DFT results

Q: What does DFT-LDA give for 4H-silicon carbide [P6$_{3}$mc] (-1% (0001) biaxial strain)?
A: The effective mass of electrons is 0.35 m0.
Experiment gives unstrained SiC (4H, P63mc) an electron mass of 0.36 m_e (300 K).